Computed values

Formula & Symmetry & Functional & Surface energy [J/m²] \\
\hline
Fe3Co(311) surface & P4/mmm, No. 123 & r2SCAN & 2.81 \\